Relaxed structures from a DFT study of Si at the Σ11 (332)[1-10] symmetric tilt grain boundary in fcc Cu

They can include metastable forms and reference structures, such as a clean host or a free molecule. Learned potentials proposed many of the starting structures, and made any amorphous part.

A periodic cell (Cu247Si), relaxed in r2SCAN with the first 40 atoms held:
248
Lattice="10.1135 0 0 5.0567 11.8591 0 0 0 24.1077" pbc="T T T"
Cu 1.264 0.145 0.593
Cu 3.793 0.145 0.593
Cu 6.321 0.145 0.593
Cu 8.849 0.145 0.593
Cu 2.528 2.314 0.646
Cu 5.057 2.314 0.646
Cu 7.585 2.314 0.646
Cu 10.113 2.314 0.646
Cu 3.793 4.415 1.07
Cu 6.321 4.415 1.07
Cu 8.849 4.415 1.07
Cu 11.377 4.415 1.07
Cu 5.057 6.715 1.414
Cu 7.585 6.715 1.414
Cu 10.113 6.715 1.414
Cu 12.641 6.715 1.414
Cu 6.321 8.959 1.498
Cu 8.849 8.959 1.498
Cu 11.377 8.959 1.498
Cu 13.906 8.959 1.498
Cu 3.793 3.03 22.609
Cu 6.321 3.03 22.609
Cu 8.849 3.03 22.609
Cu 11.377 3.03 22.609
Cu 2.528 0.786 22.694
Cu 5.057 0.786 22.694
Cu 7.585 0.786 22.694
Cu 10.113 0.786 22.694
Cu 6.321 10.344 23.037
Cu 8.849 10.344 23.037
Cu 11.377 10.344 23.037
Cu 13.906 10.344 23.037
Cu 3.793 6.074 23.515
Cu 6.321 6.074 23.515
Cu 8.849 6.074 23.515
Cu 11.377 6.074 23.515
Cu 5.057 8.244 23.462
Cu 7.585 8.244 23.462
Cu 10.113 8.244 23.462
Cu 12.641 8.244 23.462
Cu 5.057 10.945 2.363
Cu 7.585 10.945 2.364
Cu 10.114 10.945 2.364
Cu 12.642 10.945 2.365
Cu 1.265 1.306 2.694
Cu 3.794 1.305 2.696
Cu 6.322 1.305 2.698
Cu 8.85 1.306 2.696
Cu 2.53 3.449 2.982
Cu 5.058 3.449 2.985
Cu 7.585 3.449 2.984
Cu 10.113 3.449 2.982
Cu 3.793 5.648 3.297
Cu 6.322 5.648 3.298
Cu 8.85 5.649 3.296
Cu 11.378 5.649 3.296
Cu 5.059 7.878 3.579
Cu 7.587 7.878 3.579
Cu 10.115 7.88 3.58
Cu 12.643 7.88 3.58
Cu 6.321 9.929 4.184
Cu 8.849 9.931 4.185
Cu 11.378 9.933 4.188
Cu 13.907 9.931 4.185
Cu 2.528 0.226 4.61
Cu 5.058 0.226 4.614
Cu 7.586 0.226 4.614
Cu 10.115 0.226 4.609
Cu 1.265 2.408 4.912
Cu 3.794 2.408 4.917
Cu 6.321 2.408 4.92
Cu 8.85 2.408 4.916
Cu 2.53 4.588 5.209
Cu 5.058 4.588 5.213
Cu 7.586 4.588 5.213
Cu 10.115 4.589 5.208
Cu 3.795 6.78 5.52
Cu 6.323 6.78 5.52
Cu 8.851 6.781 5.519
Cu 11.379 6.781 5.521
Cu 5.058 8.888 6.029
Cu 7.586 8.889 6.029
Cu 10.114 8.891 6.03
Cu 12.643 8.891 6.03
Cu 6.321 10.999 6.526
Cu 8.849 11 6.527
Cu 11.379 11.003 6.535
Cu 13.908 11 6.527
Cu 2.532 1.337 6.832
Cu 5.06 1.34 6.841
Cu 7.586 1.34 6.841
Cu 10.113 1.338 6.831
Cu 3.795 3.518 7.136
Cu 6.324 3.521 7.138
Cu 8.852 3.518 7.136
Cu 11.38 3.521 7.129
Cu 2.534 5.701 7.437
Cu 5.059 5.7 7.443
Cu 7.586 5.7 7.442
Cu 10.112 5.7 7.437
Cu 3.795 7.849 7.872
Cu 6.323 7.848 7.872
Cu 8.85 7.849 7.871
Cu 11.379 7.846 7.872
Cu 5.058 9.902 8.476
Cu 7.585 9.903 8.475
Cu 10.115 9.899 8.476
Cu 12.641 9.899 8.477
Cu 1.266 0.277 8.738
Cu 3.808 0.265 8.739
Cu 8.837 0.265 8.739
Cu 6.322 0.275 8.757
Cu 2.534 2.475 9.062
Cu 5.061 2.475 9.074
Cu 7.587 2.475 9.074
Cu 10.113 2.475 9.063
Cu 11.378 4.643 9.34
Cu 3.793 4.619 9.357
Cu 6.321 4.62 9.36
Cu 8.85 4.618 9.357
Cu 5.058 6.84 9.7
Cu 7.587 6.839 9.699
Cu 10.112 6.842 9.698
Cu 12.647 6.843 9.699
Cu 3.797 8.833 10.563
Cu 6.321 8.832 10.56
Cu 8.845 8.833 10.563
Cu 11.379 8.824 10.561
Cu 5.059 11.078 10.635
Cu 7.59 11.079 10.635
Cu 10.117 11.067 10.64
Cu 12.644 11.068 10.641
Si 1.269 1.522 10.901
Cu 3.778 1.493 10.983
Cu 6.325 1.505 10.987
Cu 8.873 1.494 10.986
Cu 2.52 3.579 11.424
Cu 5.055 3.599 11.417
Cu 7.593 3.599 11.416
Cu 10.127 3.579 11.425
Cu 3.789 5.761 11.464
Cu 6.324 5.77 11.464
Cu 8.86 5.761 11.463
Cu 11.381 5.766 11.46
Cu 11.381 11.708 12.648
Cu 6.324 11.816 12.603
Cu 10.117 9.537 12.701
Cu 12.642 9.537 12.701
Cu 5.066 9.563 12.699
Cu 7.58 9.564 12.699
Cu 8.87 11.699 12.658
Cu 13.892 11.699 12.658
Cu 3.797 7.445 13.111
Cu 8.845 7.445 13.111
Cu 11.378 7.437 13.12
Cu 6.321 7.452 13.109
Cu 2.529 5.141 13.47
Cu 5.06 5.15 13.47
Cu 7.588 5.149 13.47
Cu 10.118 5.14 13.469
Cu 1.268 2.901 13.603
Cu 3.806 2.917 13.597
Cu 6.325 2.909 13.565
Cu 8.844 2.914 13.593
Cu 2.542 0.905 14.434
Cu 5.062 0.915 14.421
Cu 7.583 0.914 14.421
Cu 10.105 0.905 14.433
Cu 6.321 10.575 14.716
Cu 11.378 10.55 14.752
Cu 8.851 10.55 14.759
Cu 13.905 10.55 14.759
Cu 5.061 8.416 15.03
Cu 7.584 8.416 15.03
Cu 10.113 8.406 15.035
Cu 12.645 8.406 15.035
Cu 3.794 6.215 15.35
Cu 6.322 6.219 15.348
Cu 8.85 6.215 15.349
Cu 11.379 6.213 15.353
Cu 2.532 3.987 15.646
Cu 5.063 3.99 15.645
Cu 7.585 3.991 15.644
Cu 10.115 3.988 15.644
Cu 1.266 1.929 16.238
Cu 3.797 1.931 16.245
Cu 6.323 1.931 16.242
Cu 8.848 1.932 16.243
Cu 5.059 11.632 16.673
Cu 7.587 11.632 16.674
Cu 10.115 11.635 16.67
Cu 12.643 11.635 16.669
Cu 6.324 9.46 16.958
Cu 8.852 9.452 16.974
Cu 11.38 9.452 16.971
Cu 13.909 9.451 16.973
Cu 5.059 7.275 17.262
Cu 7.586 7.276 17.262
Cu 10.115 7.272 17.267
Cu 12.644 7.272 17.267
Cu 3.796 5.082 17.579
Cu 6.324 5.086 17.579
Cu 8.852 5.083 17.578
Cu 11.381 5.082 17.58
Cu 2.53 2.968 18.084
Cu 5.059 2.971 18.085
Cu 7.586 2.971 18.084
Cu 10.116 2.969 18.084
Cu 1.264 0.857 18.587
Cu 3.793 0.858 18.59
Cu 6.321 0.858 18.588
Cu 8.848 0.858 18.588
Cu 5.058 10.521 18.897
Cu 7.587 10.52 18.897
Cu 10.114 10.522 18.895
Cu 12.643 10.522 18.895
Cu 3.793 8.34 19.189
Cu 6.321 8.343 19.183
Cu 8.849 8.34 19.189
Cu 11.377 8.34 19.189
Cu 5.057 6.162 19.495
Cu 7.586 6.162 19.495
Cu 10.114 6.161 19.497
Cu 12.642 6.161 19.497
Cu 3.793 4.008 19.925
Cu 6.322 4.009 19.924
Cu 8.85 4.008 19.924
Cu 11.378 4.008 19.926
Cu 2.528 1.954 20.531
Cu 5.057 1.955 20.531
Cu 7.584 1.955 20.531
Cu 10.113 1.954 20.53
Cu 6.322 11.581 20.809
Cu 8.85 11.581 20.81
Cu 11.378 11.581 20.81
Cu 13.907 11.581 20.81
Cu 5.057 9.38 21.122
Cu 7.585 9.38 21.123
Cu 10.113 9.381 21.122
Cu 12.642 9.382 21.121
Cu 3.793 7.239 21.412
Cu 6.321 7.238 21.409
Cu 8.85 7.238 21.412
Cu 11.378 7.238 21.413
Cu 2.529 5.018 21.747
Cu 5.058 5.018 21.745
Cu 7.586 5.018 21.745
Cu 10.114 5.017 21.747

A periodic cell (Cu247Si), relaxed in r2SCAN with the first 40 atoms held:
248
Lattice="10.1135 0 0 5.0567 11.8591 0 0 0 24.1077" pbc="T T T"
Cu 1.264 0.145 0.593
Cu 3.793 0.145 0.593
Cu 6.321 0.145 0.593
Cu 8.849 0.145 0.593
Cu 2.528 2.314 0.646
Cu 5.057 2.314 0.646
Cu 7.585 2.314 0.646
Cu 10.113 2.314 0.646
Cu 3.793 4.415 1.07
Cu 6.321 4.415 1.07
Cu 8.849 4.415 1.07
Cu 11.377 4.415 1.07
Cu 5.057 6.715 1.414
Cu 7.585 6.715 1.414
Cu 10.113 6.715 1.414
Cu 12.641 6.715 1.414
Cu 6.321 8.959 1.498
Cu 8.849 8.959 1.498
Cu 11.377 8.959 1.498
Cu 13.906 8.959 1.498
Cu 3.793 3.03 22.609
Cu 6.321 3.03 22.609
Cu 8.849 3.03 22.609
Cu 11.377 3.03 22.609
Cu 2.528 0.786 22.694
Cu 5.057 0.786 22.694
Cu 7.585 0.786 22.694
Cu 10.113 0.786 22.694
Cu 6.321 10.344 23.037
Cu 8.849 10.344 23.037
Cu 11.377 10.344 23.037
Cu 13.906 10.344 23.037
Cu 3.793 6.074 23.515
Cu 6.321 6.074 23.515
Cu 8.849 6.074 23.515
Cu 11.377 6.074 23.515
Cu 5.057 8.244 23.462
Cu 7.585 8.244 23.462
Cu 10.113 8.244 23.462
Cu 12.641 8.244 23.462
Cu 5.057 10.947 2.364
Cu 7.585 10.947 2.363
Cu 10.113 10.947 2.362
Cu 12.642 10.947 2.362
Cu 1.265 1.306 2.699
Cu 3.793 1.307 2.697
Cu 6.322 1.308 2.697
Cu 8.85 1.307 2.697
Cu 2.529 3.45 2.984
Cu 5.057 3.451 2.985
Cu 7.586 3.452 2.985
Cu 10.114 3.45 2.984
Cu 11.378 5.65 3.295
Cu 3.794 5.651 3.296
Cu 6.322 5.653 3.298
Cu 8.85 5.651 3.296
Cu 5.059 7.884 3.578
Cu 7.587 7.885 3.577
Cu 10.115 7.884 3.577
Cu 12.645 7.884 3.579
Cu 6.321 9.939 4.186
Cu 8.849 9.938 4.183
Cu 11.378 9.937 4.181
Cu 13.906 9.937 4.185
Cu 2.529 0.23 4.616
Cu 5.057 0.23 4.613
Cu 7.585 0.229 4.614
Cu 10.113 0.23 4.617
Cu 1.264 2.411 4.919
Cu 3.792 2.412 4.918
Cu 6.321 2.412 4.918
Cu 8.849 2.412 4.919
Cu 2.53 4.594 5.211
Cu 5.058 4.595 5.212
Cu 7.586 4.594 5.212
Cu 10.114 4.594 5.211
Cu 3.796 6.787 5.518
Cu 6.324 6.788 5.521
Cu 8.851 6.786 5.517
Cu 11.379 6.784 5.513
Cu 5.06 8.9 6.027
Cu 7.585 8.901 6.026
Cu 10.112 8.901 6.022
Cu 12.644 8.901 6.024
Cu 6.321 11.012 6.537
Cu 8.851 11.009 6.537
Cu 11.378 11.009 6.532
Cu 13.905 11.008 6.538
Cu 2.528 1.346 6.843
Cu 5.056 1.345 6.84
Cu 7.587 1.346 6.84
Cu 10.114 1.346 6.843
Cu 3.794 3.529 7.135
Cu 6.322 3.526 7.135
Cu 8.852 3.529 7.136
Cu 11.379 3.527 7.133
Cu 2.531 5.71 7.444
Cu 5.06 5.707 7.441
Cu 7.585 5.706 7.441
Cu 10.114 5.708 7.444
Cu 11.38 7.845 7.832
Cu 3.8 7.853 7.86
Cu 6.324 7.859 7.87
Cu 8.846 7.853 7.859
Cu 5.056 9.911 8.477
Cu 7.586 9.912 8.476
Cu 10.118 9.908 8.473
Cu 12.637 9.908 8.474
Cu 6.321 0.301 8.747
Cu 1.264 0.287 8.758
Cu 3.789 0.288 8.755
Cu 8.853 0.288 8.755
Cu 2.529 2.49 9.071
Cu 5.054 2.494 9.068
Cu 7.592 2.494 9.068
Cu 10.117 2.49 9.071
Cu 3.785 4.644 9.357
Cu 6.322 4.632 9.358
Cu 8.857 4.644 9.357
Cu 11.378 4.638 9.352
Cu 5.053 6.853 9.694
Cu 7.592 6.853 9.694
Cu 10.136 6.889 9.714
Cu 12.623 6.888 9.713
Si 11.376 8.879 10.547
Cu 3.772 8.848 10.556
Cu 6.32 8.836 10.56
Cu 8.868 8.848 10.56
Cu 5.058 11.079 10.641
Cu 7.586 11.079 10.64
Cu 10.121 11.084 10.634
Cu 12.636 11.086 10.634
Cu 1.27 1.514 10.986
Cu 3.803 1.513 10.984
Cu 6.326 1.523 10.977
Cu 8.851 1.512 10.984
Cu 2.536 3.609 11.406
Cu 5.062 3.62 11.405
Cu 7.587 3.619 11.405
Cu 10.111 3.608 11.406
Cu 11.38 5.749 11.469
Cu 3.796 5.784 11.464
Cu 6.325 5.792 11.462
Cu 8.852 5.783 11.464
Cu 6.321 11.713 12.648
Cu 8.852 11.71 12.645
Cu 13.904 11.711 12.646
Cu 5.053 9.543 12.703
Cu 7.587 9.543 12.701
Cu 10.126 9.531 12.683
Cu 12.628 9.531 12.683
Cu 11.378 11.741 12.652
Cu 3.8 7.433 13.14
Cu 6.318 7.445 13.127
Cu 8.836 7.433 13.139
Cu 11.375 7.416 13.136
Cu 1.267 2.894 13.548
Cu 3.796 2.895 13.547
Cu 6.323 2.891 13.546
Cu 8.851 2.895 13.548
Cu 2.533 5.137 13.471
Cu 5.059 5.139 13.467
Cu 7.583 5.138 13.468
Cu 10.111 5.136 13.472
Cu 2.53 0.91 14.418
Cu 5.053 0.911 14.423
Cu 7.59 0.911 14.424
Cu 10.114 0.911 14.418
Cu 8.852 10.546 14.744
Cu 13.901 10.545 14.746
Cu 11.376 10.551 14.745
Cu 6.32 10.551 14.751
Cu 5.057 8.408 15.045
Cu 7.582 8.408 15.043
Cu 10.113 8.407 15.036
Cu 12.639 8.407 15.037
Cu 3.792 6.202 15.358
Cu 6.32 6.205 15.352
Cu 8.848 6.203 15.356
Cu 11.377 6.201 15.355
Cu 2.53 3.969 15.632
Cu 5.058 3.972 15.631
Cu 7.587 3.972 15.632
Cu 10.115 3.969 15.633
Cu 1.266 1.918 16.242
Cu 3.793 1.92 16.244
Cu 6.322 1.92 16.242
Cu 8.851 1.92 16.244
Cu 5.057 11.626 16.666
Cu 7.588 11.627 16.666
Cu 10.115 11.627 16.668
Cu 12.642 11.626 16.669
Cu 6.323 9.449 16.976
Cu 8.852 9.448 16.972
Cu 11.379 9.449 16.973
Cu 13.907 9.448 16.974
Cu 5.056 7.265 17.268
Cu 7.585 7.265 17.267
Cu 10.114 7.267 17.264
Cu 12.641 7.266 17.265
Cu 3.794 5.071 17.577
Cu 6.322 5.072 17.574
Cu 8.851 5.071 17.576
Cu 11.38 5.071 17.574
Cu 2.529 2.961 18.083
Cu 5.057 2.962 18.082
Cu 7.586 2.962 18.083
Cu 10.114 2.961 18.083
Cu 1.264 0.849 18.587
Cu 3.792 0.85 18.589
Cu 6.321 0.851 18.589
Cu 8.849 0.85 18.588
Cu 5.056 10.517 18.897
Cu 7.586 10.517 18.896
Cu 10.114 10.517 18.897
Cu 12.642 10.517 18.897
Cu 3.79 8.335 19.189
Cu 6.319 8.334 19.19
Cu 8.848 8.335 19.188
Cu 11.376 8.335 19.188
Cu 5.056 6.154 19.495
Cu 7.584 6.154 19.494
Cu 10.113 6.155 19.493
Cu 12.641 6.155 19.493
Cu 3.792 4.002 19.924
Cu 6.32 4.003 19.924
Cu 8.849 4.003 19.924
Cu 11.377 4.003 19.923
Cu 2.528 1.95 20.529
Cu 10.114 1.95 20.529
Cu 5.056 1.95 20.53
Cu 7.585 1.95 20.53
Cu 6.322 11.578 20.811
Cu 8.85 11.578 20.811
Cu 11.379 11.578 20.811
Cu 13.907 11.578 20.811
Cu 5.057 9.378 21.122
Cu 7.585 9.378 21.122
Cu 10.113 9.377 21.122
Cu 12.641 9.378 21.122
Cu 3.793 7.235 21.411
Cu 6.322 7.234 21.411
Cu 8.85 7.234 21.41
Cu 11.378 7.235 21.411
Cu 2.529 5.016 21.744
Cu 5.057 5.016 21.745
Cu 7.585 5.016 21.745
Cu 10.114 5.016 21.744

A periodic cell (Cu247Si), relaxed in r2SCAN with the first 40 atoms held:
248
Lattice="10.1135 0 0 5.0567 11.8591 0 0 0 24.1077" pbc="T T T"
Cu 1.264 0.145 0.593
Cu 3.793 0.145 0.593
Cu 6.321 0.145 0.593
Cu 8.849 0.145 0.593
Cu 2.528 2.314 0.646
Cu 5.057 2.314 0.646
Cu 7.585 2.314 0.646
Cu 10.113 2.314 0.646
Cu 3.793 4.415 1.07
Cu 6.321 4.415 1.07
Cu 8.849 4.415 1.07
Cu 11.377 4.415 1.07
Cu 5.057 6.715 1.414
Cu 7.585 6.715 1.414
Cu 10.113 6.715 1.414
Cu 12.641 6.715 1.414
Cu 6.321 8.959 1.498
Cu 8.849 8.959 1.498
Cu 11.377 8.959 1.498
Cu 13.906 8.959 1.498
Cu 3.793 3.03 22.609
Cu 6.321 3.03 22.609
Cu 8.849 3.03 22.609
Cu 11.377 3.03 22.609
Cu 2.528 0.786 22.694
Cu 5.057 0.786 22.694
Cu 7.585 0.786 22.694
Cu 10.113 0.786 22.694
Cu 6.321 10.344 23.037
Cu 8.849 10.344 23.037
Cu 11.377 10.344 23.037
Cu 13.906 10.344 23.037
Cu 3.793 6.074 23.515
Cu 6.321 6.074 23.515
Cu 8.849 6.074 23.515
Cu 11.377 6.074 23.515
Cu 5.057 8.244 23.462
Cu 7.585 8.244 23.462
Cu 10.113 8.244 23.462
Cu 12.641 8.244 23.462
Cu 5.058 10.948 2.364
Cu 7.585 10.948 2.365
Cu 10.114 10.946 2.364
Cu 12.642 10.947 2.363
Cu 1.266 1.306 2.698
Cu 3.793 1.305 2.7
Cu 6.322 1.306 2.697
Cu 8.851 1.305 2.699
Cu 2.529 3.449 2.985
Cu 5.056 3.447 2.987
Cu 7.586 3.447 2.987
Cu 10.114 3.449 2.985
Cu 3.793 5.65 3.295
Cu 6.321 5.647 3.295
Cu 8.848 5.65 3.294
Cu 11.377 5.649 3.296
Cu 5.058 7.882 3.578
Cu 7.585 7.882 3.578
Cu 10.114 7.883 3.577
Cu 12.642 7.882 3.577
Cu 6.32 9.937 4.186
Cu 8.849 9.934 4.182
Cu 11.378 9.937 4.185
Cu 13.906 9.934 4.181
Cu 2.527 0.227 4.62
Cu 5.058 0.229 4.615
Cu 7.584 0.229 4.615
Cu 10.114 0.227 4.619
Cu 1.264 2.409 4.922
Cu 3.788 2.404 4.927
Cu 6.32 2.408 4.923
Cu 8.853 2.404 4.926
Cu 2.53 4.592 5.208
Cu 5.055 4.589 5.21
Cu 7.585 4.589 5.21
Cu 10.11 4.592 5.207
Cu 3.793 6.784 5.517
Cu 6.321 6.781 5.514
Cu 8.848 6.785 5.516
Cu 11.377 6.781 5.518
Cu 5.057 8.898 6.024
Cu 7.584 8.899 6.024
Cu 10.115 8.893 6.023
Cu 12.639 8.893 6.023
Cu 6.32 11.007 6.55
Cu 8.864 10.998 6.525
Cu 11.377 11.006 6.54
Cu 13.89 10.998 6.524
Cu 5.056 1.34 6.848
Cu 7.587 1.34 6.847
Cu 2.522 1.333 6.857
Cu 10.122 1.334 6.856
Cu 3.79 3.521 7.137
Cu 6.321 3.524 7.134
Cu 8.852 3.52 7.137
Cu 11.378 3.545 7.127
Cu 2.532 5.71 7.438
Cu 5.057 5.703 7.435
Cu 7.586 5.703 7.435
Cu 10.111 5.709 7.438
Cu 3.794 7.863 7.862
Cu 6.321 7.856 7.858
Cu 8.848 7.863 7.862
Cu 11.378 7.859 7.864
Cu 5.058 9.907 8.483
Cu 7.583 9.907 8.482
Cu 10.113 9.907 8.484
Cu 12.641 9.907 8.485
Si 1.264 0.269 8.763
Cu 3.782 0.281 8.763
Cu 6.32 0.282 8.761
Cu 8.858 0.281 8.762
Cu 2.523 2.474 9.075
Cu 5.055 2.482 9.071
Cu 7.586 2.482 9.071
Cu 10.117 2.473 9.075
Cu 3.789 4.624 9.354
Cu 6.32 4.63 9.354
Cu 8.852 4.624 9.355
Cu 11.377 4.63 9.356
Cu 5.053 6.849 9.678
Cu 7.587 6.849 9.678
Cu 10.112 6.852 9.683
Cu 12.641 6.852 9.684
Cu 3.792 8.836 10.562
Cu 6.319 8.799 10.599
Cu 8.846 8.835 10.563
Cu 11.377 8.827 10.572
Cu 5.065 11.086 10.635
Cu 7.574 11.084 10.636
Cu 10.111 11.077 10.643
Cu 12.643 11.078 10.643
Cu 1.267 1.514 10.99
Cu 3.81 1.536 11.015
Cu 6.323 1.526 10.989
Cu 8.836 1.536 11.014
Cu 2.527 3.629 11.404
Cu 5.061 3.635 11.404
Cu 7.583 3.635 11.403
Cu 10.117 3.628 11.403
Cu 3.791 5.8 11.456
Cu 6.32 5.809 11.455
Cu 8.85 5.8 11.456
Cu 11.377 5.804 11.458
Cu 8.844 11.711 12.647
Cu 11.377 11.717 12.644
Cu 13.91 11.711 12.646
Cu 10.113 9.55 12.705
Cu 5.057 9.553 12.703
Cu 7.585 9.552 12.704
Cu 12.641 9.55 12.704
Cu 6.32 11.715 12.658
Cu 3.792 7.453 13.124
Cu 6.32 7.452 13.129
Cu 8.848 7.452 13.125
Cu 11.377 7.452 13.129
Cu 1.265 2.904 13.541
Cu 3.794 2.908 13.544
Cu 6.322 2.906 13.543
Cu 8.85 2.909 13.544
Cu 2.527 5.151 13.462
Cu 5.056 5.153 13.461
Cu 7.584 5.153 13.461
Cu 10.113 5.152 13.462
Cu 2.53 0.922 14.417
Cu 5.056 0.92 14.413
Cu 7.586 0.92 14.411
Cu 10.112 0.922 14.416
Cu 6.32 10.558 14.761
Cu 8.848 10.559 14.755
Cu 11.377 10.56 14.752
Cu 13.906 10.56 14.754
Cu 5.057 8.415 15.041
Cu 7.585 8.415 15.042
Cu 10.113 8.414 15.042
Cu 12.642 8.415 15.042
Cu 3.792 6.213 15.349
Cu 6.32 6.212 15.35
Cu 8.849 6.213 15.349
Cu 11.377 6.212 15.351
Cu 2.529 3.98 15.626
Cu 5.059 3.981 15.626
Cu 7.586 3.981 15.626
Cu 10.115 3.98 15.625
Cu 1.265 1.929 16.239
Cu 3.794 1.929 16.239
Cu 6.322 1.929 16.236
Cu 8.85 1.93 16.238
Cu 5.057 11.638 16.67
Cu 7.586 11.637 16.671
Cu 10.114 11.637 16.668
Cu 12.642 11.637 16.667
Cu 6.323 9.454 16.979
Cu 8.851 9.455 16.975
Cu 11.379 9.456 16.974
Cu 13.907 9.455 16.975
Cu 5.057 7.271 17.264
Cu 7.585 7.271 17.264
Cu 10.113 7.271 17.266
Cu 12.642 7.271 17.265
Cu 3.794 5.077 17.57
Cu 6.322 5.077 17.571
Cu 8.85 5.077 17.57
Cu 11.379 5.077 17.571
Cu 2.529 2.968 18.08
Cu 5.058 2.968 18.079
Cu 7.585 2.968 18.079
Cu 10.114 2.968 18.08
Cu 1.263 0.857 18.59
Cu 3.792 0.858 18.589
Cu 6.32 0.857 18.588
Cu 8.848 0.858 18.589
Cu 5.056 10.523 18.897
Cu 7.586 10.523 18.897
Cu 10.113 10.523 18.896
Cu 12.641 10.523 18.896
Cu 3.791 8.339 19.188
Cu 6.319 8.338 19.19
Cu 8.848 8.339 19.189
Cu 11.376 8.339 19.188
Cu 5.056 6.158 19.491
Cu 7.584 6.158 19.492
Cu 10.113 6.158 19.492
Cu 12.641 6.158 19.492
Cu 3.793 4.007 19.92
Cu 6.321 4.007 19.92
Cu 8.849 4.007 19.921
Cu 11.378 4.007 19.922
Cu 2.528 1.955 20.531
Cu 5.057 1.955 20.53
Cu 7.584 1.955 20.53
Cu 10.113 1.955 20.531
Cu 6.321 11.581 20.811
Cu 8.85 11.582 20.811
Cu 11.379 11.581 20.811
Cu 13.906 11.581 20.811
Cu 5.056 9.38 21.122
Cu 7.585 9.38 21.122
Cu 10.113 9.38 21.122
Cu 12.641 9.38 21.122
Cu 3.792 7.236 21.41
Cu 6.321 7.235 21.411
Cu 8.849 7.236 21.41
Cu 11.378 7.236 21.41
Cu 2.529 5.017 21.744
Cu 5.057 5.017 21.743
Cu 7.585 5.016 21.744
Cu 10.113 5.016 21.745
